transition-state theory on optB88-vdW//r2SCAN+rVV10 predicts that MoO2Cl2 adsorbed on a full inhibitor layer of butanoic acid (bound by nPrCOOH + OH* → C4H7O2* + H2O; 3.4 per nm²) on amorphous SiO2 with 4.1 OH per nm² (1.45 nm² cell) (remark: not checked against measurements; one patch of a glass that a learned potential made; the slab has a lower form; with estimated vibrations) has an Arrhenius activation energy of molecular desorption at 400 °C of 0.88 eV, a 250 °C rate constant for desorption as the intact molecule, as log10(k/s⁻¹) of 9.5, a 400 °C rate constant for desorption as the intact molecule, as log10(k/s⁻¹) of 11.4 and a 550 °C rate constant for desorption as the intact molecule, as log10(k/s⁻¹) of 12.6.